Simulation summary

- Hg5Se4Te in Imm2: r2SCAN+D3(BJ) calculated band gap 0.00 eV
- Cs3Bi7Se12 in Cm, -1% uniaxial strain along [100]: PET-OMat-S+D3(BJ) (machine-learned potential) strain energy per atom 0.336 meV/atom, stress along the uniaxial loading direction (positive for tension) -0.328 GPa
- W2MoSi6 in C222, +3% biaxial strain in the (001) plane: DFT (PBEsol) a-axis length 4.713 Å, cell length b 8.171 Å, c 6.475 Å, ρ 8.419 g/cm³, average distance from each atom to its closest neighbor 2.543 Å, minimum first-shell coordination distance d_min of W 2.560 Å
- Mn2SiWO7 in Cm: PET-OMat-S (machine-learned potential) G_VRH 40.13 GPa, modulus of elasticity (Hill average) 105.7 GPa, Hill-averaged Poisson ratio 0.317, polycrystalline longitudinal sound velocity 5.547 km s⁻¹, polycrystalline transverse sound velocity 2.870 km s⁻¹, Debye temperature derived from elastic moduli 402.3 K
- Y3Sc4N7 in R-3m, R-3m order with 29% unlike pairs: SCAN (remark: doubtful: it includes the strain energy of another functional's geometry) formation energy from the elements -2.09 eV atom⁻¹
- AlN, +1.6% biaxial strain in the (11-20) plane: DFT (PBEsol) strain energy per atom 6.541 meV/atom, average in-plane stress (tensile positive) 6.353 GPa
- ordered GeS0.375Se0.625 in P2/m: DFT (PBE) (remark: doubtful: it includes the strain energy of another functional's geometry) formation energy from the elements -0.19 eV atom⁻¹
- GeTi3O8 in R3m, +3.6% biaxial strain in the (0001) plane: DFT (PBEsol) effective mass of electrons 1.36 m_0
- W2Mo2SSe7 in Pm, +4.5% biaxial strain in the (001) plane, other dimensions held: DFT-LDA effective mass of electrons 0.52 m_0
- WSe2, sheet, +0.5% biaxial strain in its plane: Stillinger-Weber (force field) strain energy per atom 0.747 meV/atom, avg. in-plane σ2D (tension > 0) 0.761 N/m
- TiSiC2 in P3m1: DFT (PBEsol) average volume per atom 11.6 A^3/atom
- ordered TiIn0.25Al0.75 in Cmmm: PET-OMAD-S (machine-learned potential) wavenumber of the lowest-lying optical phonon at the Brillouin zone centre (negative if imaginary) 143.5 cm^-1